Computed values

crystal, symmetry, system, method, remark, result
α-Al2O3, -, "Al vacancy next to a substitutional Mg impurity at the Al site, charge -1, spin 1/2, about C1 symmetry", r2SCAN on HSE06 geometries, the ground state is unsure, total spin population on the Al atoms -0.01 electrons; total spin population on the Mg atoms 0.00 electrons; total spin population on the O atoms 1.01 electrons
HfO2, No. 29, "substitutional Al impurity at the Hf site, charge +1, spin 1, about C1 symmetry", PBEsol on HSE06 geometries, "a lower, rearranged state exists; the electron may be partly the host's own", total spin population on the Al atoms -0.01 electrons; total spin population on the Hf atoms -0.05 electrons; total spin population on the O atoms 2.06 electrons
α-quartz SiO2, -, "substitutional Al impurity at the Si site, charge 0, spin 1/2, about C1 symmetry", r2SCAN on HSE06 geometries, "HSE06, which gave the structure, may spread the hole too far", total spin population on the Al atoms -0.01 electrons; total spin population on the O atoms 1.03 electrons; total spin population on the Si atoms -0.02 electrons
anatase TiO2, -, "O vacancy next to a substitutional Al impurity at the Ti site, charge +2, spin 1/2, about C1 symmetry", HSE06 hybrid DFT, the defect's images may have set the spin's place, total spin population on the Al atoms 0.00 electrons; total spin population on the O atoms 1.07 electrons; total spin population on the Ti atoms -0.07 electrons
4H-SiC, -, "substitutional Al impurity at the Si site, 4H polytype, charge 0, spin 1/2, on the hexagonal site of Si, about C1 symmetry", PBEsol on HSE06 geometries, the cell is far too small for this state; sensitive to the k-mesh, total spin population on the Al atoms 0.01 electrons; total spin population on the C atoms 0.91 electrons; total spin population on the Si atoms 0.08 electrons
wurtzite AlN, No. 186, "H at an interstitial site next to an Al vacancy, charge +1, spin 3/2, about Cs symmetry", DD-PBE0 on HSE06 geometries, a state with opposed spins is lower; the ground state is unsure, total spin population on the Al atoms 0.03 electrons; total spin population on the H atoms 0.05 electrons; total spin population on the N atoms 2.92 electrons
bixbyite In2O3, No. 206, "substitutional Al impurity at the In site, charge +1, spin 1/2, on the In site with 6 O at a mean 2.19 Å, about C2 symmetry", DD-PBE0 on HSE06 geometries, -, total spin population on the Al atoms -0.01 electrons; total spin population on the In atoms -0.01 electrons; total spin population on the O atoms 1.03 electrons
Si2N2O, No. 36, "O vacancy next to a substitutional Al impurity at the Si site, charge 0, spin 1/2, about C1 symmetry", HSE06 hybrid DFT, this charge is never the stable one, total spin population on the Al atoms 0.20 electrons; total spin population on the N atoms 0.30 electrons; total spin population on the O atoms 0.02 electrons; total spin population on the Si atoms 0.47 electrons
InGaZnO4, P2/m, "Al on Zn's site next to a vacancy of Zn, Ga and Zn ordered in rows, charge 0, spin 1/2, about C1 symmetry", HSE06 hybrid DFT, this charge is never the stable one, total spin population on the Al atoms 0.00 electrons; total spin population on the Ga atoms -0.02 electrons; total spin population on the In atoms 0.00 electrons; total spin population on the O atoms 1.01 electrons; total spin population on the Zn atoms 0.01 electrons
diamond cubic Si, No. 227, "Co at an interstitial site next to a substitutional Al atom, charge 0, spin 1, about C3v symmetry", DD-PBE0 on HSE06 geometries, -, total spin population on the Al atoms 0.07 electrons; total spin population on the Co atoms 1.58 electrons; total spin population on the Si atoms 0.35 electrons
β-Si3N4, -, "substitutional C impurity at the N site next to a substitutional Al impurity at the Si site, charge +1, spin 1/2, on the N site with 3 Si at a mean 1.73 Å, about C1 symmetry", DD-PBE0 on HSE06 geometries, -, total spin population on the Al atoms 0.07 electrons; total spin population on the C atoms 0.60 electrons; total spin population on the N atoms 0.28 electrons; total spin population on the Si atoms 0.05 electrons